DFT results

compound; space group; system; theory; remark; result
cubic Cu2O; Pn-3m, No. 224; Ni replacing Cu (NiCu), using elemental reference phases for the atomic chemical potentials; rev-vdW-DF2 with HSE06 band edges; not checked against measurements; "formation energy with the Fermi level at midgap 0.52 eV; stable charge state q at midgap E_F 0.00 e"
C; Fd-3m; As on C's site, with the pure elements as reservoirs; HSE06; not checked against measurements; "formation energy with the Fermi level at midgap 8.27 eV; stable charge state q at midgap E_F 1 e; defect formation energy ΔH_D,q (q = +1, E_F = E_V) 5.62 eV; defect formation energy ΔH_D,q (q = 0, E_F = E_V) 10.47 eV"
alpha-Ga2O3; R-3c; interstitial Cu, with the pure elements as reservoirs; HSE06; "a lower state may be missing; not checked against measurements"; "formation energy with the Fermi level at midgap 2.25 eV; stable charge state q at midgap E_F 2 e; defect formation energy ΔH_D,q (q = +3, E_F = E_V) -3.50 eV; defect formation energy ΔH_D,q (q = +2, E_F = E_V) -2.39 eV; defect formation energy ΔH_D,q (q = +1, E_F = E_V) 0.41 eV"
rhombohedral GeTe; -; Li replacing Ge (LiGe), using elemental reference phases for the atomic chemical potentials; r2SCAN+rVV10 with HSE06 band edges; not checked against measurements; "formation energy with the Fermi level at midgap -1.99 eV; stable charge state q at midgap E_F -1 e"
β-SiC; -; Pt replacing C (PtC), using elemental reference phases for the atomic chemical potentials; rev-vdW-DF2 with HSE06 band edges; "not converged with the cell's size; not checked against measurements"; "formation energy with the Fermi level at midgap 3.02 eV; stable charge state q at midgap E_F 2 e"
hexagonal CdS; -; La replacing Cd (LaCd), using elemental reference phases for the atomic chemical potentials; r2SCAN+rVV10 with HSE06 band edges; not checked against measurements; "formation energy with the Fermi level at midgap -3.37 eV; stable charge state q at midgap E_F 1 e"
tetragonal BaTiO3; P4mm; B on Ba's site, with the pure elements as reservoirs; r2SCAN with HSE06 band edges; "the perfect host is probably unstable at 0 K; not checked against measurements"; "formation energy with the Fermi level at midgap 2.77 eV; stable charge state q at midgap E_F 1 e"
beta-MoSi2; -; interstitial Ag atom (Ag_i), using elemental reference phases for the atomic chemical potentials; r2SCAN with HSE06 band edges; "an unsure finite-size correction; a lower state may be missing; not checked against measurements"; "formation energy with the Fermi level at midgap 7.39 eV; stable charge state q at midgap E_F 1 e"
zinc-blende GeSi; -; In replacing Si (InSi), using elemental reference phases for the atomic chemical potentials; rev-vdW-DF2 with HSE06 band edges; not checked against measurements; "formation energy with the Fermi level at midgap 0.96 eV; stable charge state q at midgap E_F -1 e"
rutile TiO2; P4_2/mnm, No. 136; interstitial Mg atom (Mg_i), using elemental reference phases for the atomic chemical potentials; r2SCAN with HSE06 band edges; "a lower state may be missing; not checked against measurements"; "formation energy with the Fermi level at midgap -3.65 eV; stable charge state q at midgap E_F 2 e"
zinc-blende BP; -; interstitial Mg atom (Mg_i), using elemental reference phases for the atomic chemical potentials; rev-vdW-DF2 with HSE06 band edges; "a lower state may be missing; not checked against measurements"; "formation energy with the Fermi level at midgap 5.32 eV; stable charge state q at midgap E_F 2 e"
monoclinic As2Se3; C2/m, No. 12; Mg replacing As (MgAs), 4i Wyckoff site, 6 Se neighbours, mean distance 2.68 Å, chemical potentials set to the elemental phases; r2SCAN+rVV10 with HSE06 band edges; not checked against measurements; "formation energy with the Fermi level at midgap -2.66 eV; stable charge state q at midgap E_F -1 e"
trigonal Te; P3_121, No. 152; interstitial C atom (C_i), using elemental reference phases for the atomic chemical potentials; HSE06; "an unsure finite-size correction; a lower state may be missing; not checked against measurements"; "formation energy with the Fermi level at midgap 4.57 eV; stable charge state q at midgap E_F -1 e; defect formation energy ΔH_D,q (q = +2, E_F = E_V) 4.31 eV; defect formation energy ΔH_D,q (q = +1, E_F = E_V) 4.42 eV; defect formation energy ΔH_D,q (q = 0, E_F = E_V) 4.62 eV; defect formation energy ΔH_D,q (q = -1, E_F = E_V) 4.93 eV"
B4C; Cm; Sn on C's site, on the 2a site with 6 B neighbours at a mean 1.74 Å, with the pure elements as reservoirs; HSE06; not checked against measurements; "formation energy with the Fermi level at midgap 6.06 eV; stable charge state q at midgap E_F 0.00 e; defect formation energy ΔH_D,q (q = +1, E_F = E_V) 5.94 eV; defect formation energy ΔH_D,q (q = 0, E_F = E_V) 6.06 eV; defect formation energy ΔH_D,q (q = -2, E_F = E_V) 13.14 eV"
MgAl2O4 spinel; -; Hf replacing Al (HfAl), using elemental reference phases for the atomic chemical potentials; r2SCAN with HSE06 band edges; not checked against measurements; "formation energy with the Fermi level at midgap -0.04 eV; stable charge state q at midgap E_F 1 e"
ordered inverse spinel Zn2SnO4; P4_122, No. 91; interstitial K atom (K_i), using elemental reference phases for the atomic chemical potentials; HSE06; "a lower state may be missing; not checked against measurements"; "formation energy with the Fermi level at midgap 1.32 eV; stable charge state q at midgap E_F 1 e; defect formation energy ΔH_D,q (q = +1, E_F = E_V) -0.34 eV"
rutile SnO2; P4_2/mnm, No. 136; interstitial B atom (B_i), using elemental reference phases for the atomic chemical potentials; HSE06; "a lower state may be missing; not checked against measurements"; "formation energy with the Fermi level at midgap -4.12 eV; stable charge state q at midgap E_F 3 e; defect formation energy ΔH_D,q (q = +3, E_F = E_V) -8.41 eV"
B-Ta2O5; C2/c, No. 15; Se replacing O (SeO), occupying 8f with 2 Ta neighbours averaging 1.92 Å, pure elements as chemical-potential references; r2SCAN with HSE06 band edges; not checked against measurements; "formation energy with the Fermi level at midgap 4.88 eV; stable charge state q at midgap E_F 4 e"
CuAu-ordered GaAlAs2; P-4m2; Na on Al's site, an ordered alloy, with the pure elements as reservoirs; r2SCAN with HSE06 band edges; not checked against measurements; "formation energy with the Fermi level at midgap 2.40 eV; stable charge state q at midgap E_F -2 e"
wurtzite AlN; P6_3mc, No. 186; Ta replacing Al (TaAl), using elemental reference phases for the atomic chemical potentials; r2SCAN with HSE06 band edges; not checked against measurements; "formation energy with the Fermi level at midgap 2.63 eV; stable charge state q at midgap E_F 2 e"
diamond-cubic Ge; Fd-3m, No. 227; substitutional Si impurity (SiGe), using elemental reference phases for the atomic chemical potentials; HSE06; "an unsure finite-size correction; not checked against measurements"; "formation energy with the Fermi level at midgap 0.05 eV; stable charge state q at midgap E_F 0.00 e; defect formation energy ΔH_D,q (q = 0, E_F = E_V) 0.05 eV"
3R-MoS2; R3m; As on Mo's site, with the pure elements as reservoirs; r2SCAN+rVV10 with HSE06 band edges; not checked against measurements; "formation energy with the Fermi level at midgap 5.46 eV; stable charge state q at midgap E_F -1 e"
2H-MoSe2; -; Sn replacing Mo (SnMo), using elemental reference phases for the atomic chemical potentials; r2SCAN+rVV10 with HSE06 band edges; not checked against measurements; "formation energy with the Fermi level at midgap 4.13 eV; stable charge state q at midgap E_F -1 e"
zinc-blende AlSb; -; Cr replacing Al (CrAl), using elemental reference phases for the atomic chemical potentials; rev-vdW-DF2 with HSE06 band edges; not checked against measurements; "formation energy with the Fermi level at midgap 2.16 eV; stable charge state q at midgap E_F 0.00 e"
zinc-blende InSb; F-43m; Sn on Sb's site, with the pure elements as reservoirs; rev-vdW-DF2 with HSE06 band edges; "an unsure finite-size correction; not checked against measurements"; "formation energy with the Fermi level at midgap 0.74 eV; stable charge state q at midgap E_F -1 e"
YAl3N4; Cm; Ge on Y's site, an ordered alloy, with the pure elements as reservoirs; HSE06; "a hybrid suits this metal reservoir poorly; not checked against measurements"; "formation energy with the Fermi level at midgap 0.78 eV; stable charge state q at midgap E_F 1 e; defect formation energy ΔH_D,q (q = +1, E_F = E_V) -1.09 eV"
rhombohedral ZnInGaO4; R3m, No. 160; Bi replacing Ga (BiGa), using elemental reference phases for the atomic chemical potentials; HSE06; not checked against measurements; "formation energy with the Fermi level at midgap 3.97 eV; stable charge state q at midgap E_F 1 e; defect formation energy ΔH_D,q (q = +2, E_F = E_V) 1.24 eV; defect formation energy ΔH_D,q (q = +1, E_F = E_V) 2.45 eV; defect formation energy ΔH_D,q (q = 0, E_F = E_V) 4.00 eV"
wurtzite BeO; -; Zn replacing Be (ZnBe), using elemental reference phases for the atomic chemical potentials; rev-vdW-DF2 with HSE06 band edges; "not converged with the cell's size; not checked against measurements"; "formation energy with the Fermi level at midgap 4.00 eV; stable charge state q at midgap E_F 0.00 e"
rhombohedral Sb2Te3; R-3m; Sn on Sb's site, with the pure elements as reservoirs; rev-vdW-DF2 with HSE06 band edges; "an unsure finite-size correction; not checked against measurements"; "formation energy with the Fermi level at midgap -0.48 eV; stable charge state q at midgap E_F -1 e"
cubic In3AlAs4; P-43m, No. 215; Mg replacing Al (MgAl), chemically ordered alloy, elemental reservoirs (Δμ_i = 0 for all species); rev-vdW-DF2 with HSE06 band edges; not checked against measurements; "formation energy with the Fermi level at midgap 0.42 eV; stable charge state q at midgap E_F -1 e"
rhombohedral AlF3; -; Y replacing Al (YAl), using elemental reference phases for the atomic chemical potentials; r2SCAN with HSE06 band edges; "not converged with the cell's size; not checked against measurements"; "formation energy with the Fermi level at midgap -0.90 eV; stable charge state q at midgap E_F 0.00 e"
monoclinic WO3; P2_1/c, No. 14; interstitial P atom (P_i), using elemental reference phases for the atomic chemical potentials; HSE06; "a lower state may be missing; an unsure finite-size correction; not checked against measurements"; "formation energy with the Fermi level at midgap -5.63 eV; stable charge state q at midgap E_F 5 e; defect formation energy ΔH_D,q (q = +5, E_F = E_V) -13.42 eV"